Calculated properties

Q: What does r2SCAN+U give for Fe2P2O7 (P-1)?
A: The ρ is 3.85 g/cm^3.

Q: What does PBE give for Th3P4-type Hf3N4?
A: The shear modulus is 116 GPa and the modulus of elasticity is 292 GPa.

Task: estimate the r2SCAN result for Hf2CO (R-3m).
Answer: mean atomic volume 12.2 Å³/atom

Q: What does r2SCAN+rVV10 give for LaSb (P4/mmm)?
A: The total magnetic moment per atom is 0.00 μ_B/atom.

Q: What does r2SCAN give for Rb2HgBeF6 (Fm-3m)?
A: The total magnetic moment per atom is 0.00 μ_B/atom.

Task: estimate the r2SCAN result for Na4CuO4 (Cmcm).
Answer: formation energy per atom -1.09 eV/atom

Task: estimate the HSE06 result for Li2PbGeS4 (I-42m).
Answer: mean atomic volume 20.8 Å³/atom

Task: estimate the r2SCAN+rVV10 result for Ba2HfP2S (P-3m1).
Answer: formation energy per atom -1.64 eV/atom

Task: estimate the PBE result for RbGd2F7 (Cmmm).
Answer: mean atomic volume 18.8 Å³/atom

Task: estimate the r2SCAN+rVV10 result for Rb2Pb2Se3 (R3).
Answer: formation energy per atom -0.95 eV/atom

Task: estimate the r2SCAN result for Ni2BeH (I-4m2).
Answer: mean atomic volume 7.7 Å³/atom

Task: estimate the r2SCAN+rVV10 result for RbAgAu2Te2 (Cmme).
Answer: calculated direct band gap 1.51 eV

Task: estimate the HSE06 result for double perovskite Ba2CdWO6.
Answer: calculated VBM–CBM gap 4.63 eV

Q: What does r2SCAN+rVV10 give for TlCuZn2Te4 (I-42m)?
A: The formation energy per atom is -0.33 eV/atom.

Q: What does LDA give for LaPtCd2 (Cmcm) (compare: mixture)?
A: The DFT-LDA atomic volume is 21.82 Å³/atom and the LDA-calculated formation enthalpy ΔH_f at 0 K is -0.690 eV/atom.

Task: estimate the HSE06+D3 result for Mg2Al2Te2Se3 (P-3m1).
Answer: calculated VBM–CBM gap 2.54 eV